AlTa3 (010) (Cmcm), 4.7 Å slab / r2SCAN+rVV10+SOC / DOS within ~0.2 eV of EF: 0.956 states/eV per atom